Calculations on diamond-structure Si (Fd-3m) in which Be replaces 1.56% of the atoms (N_Be = 7.7×10²⁰ cm⁻³) (periodic dopants in the neutral charge state, lattice vectors of the r2SCAN-relaxed undoped host, spin-orbit effects omitted) with HSE06 on r2SCAN geometries (remark: not checked against measurements) yield a dopant scattering potential for holes (rms matrix element times cell volume, between states 0.58 Å⁻¹ apart and 0.29 eV from the band edge) of 110 eV Å³. Calculations on AlAs (F-43m) with Zn on 3.12% of the Al sites (6.8×10²⁰ cm⁻³) (periodic array of neutral dopants, at the undoped r2SCAN lattice, no spin-orbit coupling) with LAK on r2SCAN geometries (remark: not checked against measurements) yield a dopant scattering potential for holes (rms matrix element times cell volume, between states 0.55 Å⁻¹ apart and 0.17 eV from the band edge) of 71 eV Å³. Calculations on AlSb (F-43m) with Be on 6.25% of the Al sites (1.1×10²¹ cm⁻³) (periodic array of neutral dopants, at the undoped r2SCAN+rVV10 lattice, no spin-orbit coupling) with r²SCAN (remark: not checked against measurements) yield a dopant scattering potential for holes (rms matrix element times cell volume, between states 0.72 Å⁻¹ apart and 0.22 eV from the band edge) of 37 eV Å³. Calculations on beryllium-doped SiGe (F-43m) with a dopant concentration of 7.3×10²⁰ atoms/cm³ (3.12% of the germanium replaced) (non-SOC calculation, ordered alloy host at its undoped r2SCAN lattice constants, periodic neutral impurity array) with r²SCAN (remark: not checked against measurements) yield a dopant scattering potential for holes (rms matrix element times cell volume, between states 0.57 Å⁻¹ apart and 0.34 eV from the band edge) of 80 eV Å³. Calculations on AlAs (F-43m) with Cd on 3.12% of the Al sites (6.8×10²⁰ cm⁻³) (periodic array of neutral dopants, at the undoped r2SCAN lattice, no spin-orbit coupling) with TASK on r2SCAN geometries (remark: not checked against measurements) yield a dopant scattering potential for holes (rms matrix element times cell volume, between states 0.55 Å⁻¹ apart and 0.17 eV from the band edge) of 110 eV Å³. With HSE06 on r2SCAN geometries, we obtain for diamond-structure Ge (Fd-3m) in which Cd replaces 1.56% of the atoms (N_Cd = 6.8×10²⁰ cm⁻³) (periodic neutral impurities, r2SCAN lattice of the undoped host, spin-orbit coupling neglected, conduction band minimum taken at the L point) (remark: not checked against measurements) a dopant scattering potential for holes (rms matrix element times cell volume, between states 0.55 Å⁻¹ apart and 0.38 eV from the band edge) of 200 eV Å³. Calculations on GaAlAs2 (P-4m2) containing 1.4×10²¹ Zn atoms/cm³ in place of 12.5% of the Ga atoms (non-SOC calculation, ordered alloy host at its undoped r2SCAN lattice constants, periodic neutral impurity array) with r²SCAN (remark: not checked against measurements) yield a dopant scattering potential for holes (rms matrix element times cell volume, between states 0.78 Å⁻¹ apart and 0.23 eV from the band edge) of 63 eV Å³. With TASK on r2SCAN geometries, we obtain for BP (F-43m) with C on 6.25% of the P sites (2.7×10²¹ cm⁻³) (periodic array of neutral dopants, at the undoped r2SCAN lattice, no spin-orbit coupling) (remark: not checked against measurements) a dopant scattering potential for holes (rms matrix element times cell volume, between states 0.98 Å⁻¹ apart and 0.48 eV from the band edge) of 2 eV Å³. With TASK on r2SCAN+rVV10 geometries, we obtain for 2H-MoTe2 (P63/mmc) substitutionally doped with tantalum to 2.6×10²⁰ cm⁻³ (2% of the molybdenum sites) (bulk layered structure, periodically repeated neutral impurities, r2SCAN+rVV10 lattice of the pure host, spin-orbit coupling not included) (remark: not checked against measurements) a dopant scattering potential for holes (rms matrix element times cell volume, between states 1.08 Å⁻¹ apart and 0.10 eV from the band edge) of 36 eV Å³. With TASK on r2SCAN geometries, we obtain for Si-doped GaP (F-43m, 6.25% of P sites substituted, 1.5×10²¹ cm⁻³) (periodic dopants in the neutral charge state, lattice vectors of the r2SCAN-relaxed undoped host, spin-orbit effects omitted) (remark: not checked against measurements) a dopant scattering potential for holes (rms matrix element times cell volume, between states 0.81 Å⁻¹ apart and 0.29 eV from the band edge) of 130 eV Å³. With LAK on r2SCAN geometries, we obtain for Ge (Fd-3m) with Mg on 3.12% of the Ge sites (1.4×10²¹ cm⁻³) (periodic array of neutral dopants, at the undoped r2SCAN lattice, no spin-orbit coupling, conduction band edge taken at L) (remark: not checked against measurements) a dopant scattering potential for holes (rms matrix element times cell volume, between states 0.78 Å⁻¹ apart and 0.40 eV from the band edge) of 180 eV Å³. Calculations on InAlP2 (P-4m2) containing 1.4×10²¹ Zn atoms/cm³ in place of 12.5% of the In atoms (non-SOC calculation, ordered alloy host at its undoped r2SCAN lattice constants, periodic neutral impurity array) with r²SCAN (remark: not checked against measurements) yield a dopant scattering potential for holes (rms matrix element times cell volume, between states 0.78 Å⁻¹ apart and 0.21 eV from the band edge) of 46 eV Å³. Calculations on Mg-doped BAs (F-43m, 6.25% of B sites substituted, 2.3×10²¹ cm⁻³) (periodic dopants in the neutral charge state, lattice vectors of the r2SCAN-relaxed undoped host, spin-orbit effects omitted) with TASK on r2SCAN geometries (remark: not checked against measurements) yield a dopant scattering potential for holes (rms matrix element times cell volume, between states 0.93 Å⁻¹ apart and 0.52 eV from the band edge) of 150 eV Å³.